MS0 gives W3Mo2Ru (space group P4/mmm) a formation energy of 0.10 eV/atom.
vdW-DF-C09 predicts that Cu2HgPbS4 (space group I-42m, no. 121) has a formation energy of -0.32 eV/atom.
OFR2 predicts that LaRh2GaGe (space group I4mm, no. 107) has a formation energy of -0.90 eV/atom.
DFT-r2SCAN predicts that ScNbS4 (space group P2/c, no. 13) has a formation energy of -1.42 eV/atom.
vdW-DF-C09 predicts that Cu7AgS4 (space group Cm, no. 8) (remark: doubtful: it relaxed to a cell whose proportions differ from the given one's by over 8%) has a formation energy of -0.17 eV/atom.
vdW-DF-C09 gives TiIr (space group Cmmm, no. 65) a formation energy of -0.91 eV/atom.
PET-MAD-S 1.6 (machine-learned potential) gives Lu3ScC2F4 (space group Cm, no. 8) a formation energy of -2.68 eV/atom.
MACE-MPA-0 (machine-learned potential) gives Sn4S7O (space group P1) a formation energy of -0.42 eV/atom.
As measured, SnBi2Te4 (R-3m) has a formation enthalpy of -170.5 kJ/mol (298 K, EMF). rVV10 gives SnBi2Te4 (space group R-3m, no. 166) a formation energy of -0.25 eV/atom.
DFT-PBEsol gives RbCsGaF5 (space group Pmmm) a formation energy of -2.82 eV/atom.
HSE06+D3(BJ) predicts that MoWSe3Te (space group P3m1, no. 156) has a formation energy of -0.57 eV/atom.
PET-MAD-S 1.6 (machine-learned potential) gives Tl3BiS4 (space group I4/mmm, no. 139) a formation energy of -0.39 eV/atom.
BEEF-vdW gives BaCu2Te2 (space group P-3m1, no. 164) a formation energy of -0.69 eV/atom.
DFT-r2SCAN gives K2PtS2 (space group Immm, no. 71) a formation energy of -1.14 eV/atom.
DFT-HSE06 gives ZrW2AlC2 (space group P63/mmc, no. 194) (remark: doubtful: it includes the strain energy of another functional's geometry) a formation energy of -0.37 eV/atom.
MACE-MPA-0 (machine-learned potential) predicts that In3AlO6 (space group R3, no. 146) has a formation energy of -2.04 eV/atom.
DFT-r2SCAN gives Au2ZnSiTe4 (space group I-42m) a formation energy of -0.13 eV/atom.
DFT-HSE06 predicts that Al3GaPAsSb2 (space group Amm2, no. 38) has a formation energy of -0.39 eV/atom.
DFT-HSE06 gives Ti3NbB4 (space group Cm, no. 8) a formation energy of -0.94 eV/atom.
DFT-r2SCAN predicts that Pb3ZnS4 (space group P4/mmm, no. 123) has a formation energy of -0.60 eV/atom.
DFT-HSE06 predicts that Cu2NbAs2 (space group P-3m1, no. 164) has a formation energy of -0.18 eV/atom.
AM05 gives Sr2Ca (space group R-3m, no. 166) a formation energy of 0.02 eV/atom.
DFT (LDA) gives Ba4Te3S (space group Pm-3m, no. 221) (remark: doubtful: it includes the strain energy of another functional's geometry) a formation energy of -1.81 eV/atom.
SG4 predicts that Ti5VC3N3 (space group P3m1, no. 156) has a formation energy of -1.32 eV/atom.
TPSS predicts that Mg5HgO6 (space group Amm2) (remark: doubtful: it includes the strain energy of another functional's geometry) has a formation energy of -2.24 eV/atom.
DFT (LDA) predicts that ScZn2Ga (space group P4/mmm) has a formation energy of -0.43 eV/atom.
r2SCAN+D3(BJ)-ATM gives Mg3Cd2ZnSe6 (space group P3m1, no. 156) a formation energy of -1.10 eV/atom.
SevenNet-l3i5 (machine-learned potential) predicts that LaYS2 (space group R-3m, no. 166) has a formation energy of -2.10 eV/atom.
PET-OMat-S (machine-learned potential) gives ScGeSb (space group P4/nmm, no. 129) a formation energy of -0.49 eV/atom.
DFT-PBEsol predicts that Sn2Pt2S7Te (space group Cm, no. 8) has a formation energy of -0.43 eV/atom.
When BaN6 (monoclinic, P21/m) is measured, the formation enthalpy is -22.3 kJ/mol (298 K). DFT-HSE06 gives BaN6 (barium azide) (space group Fddd, no. 70) a formation energy of -0.11 eV/atom.
optPBE-vdW predicts that ScPdNiIn (space group F-43m) has a formation energy of -0.61 eV/atom.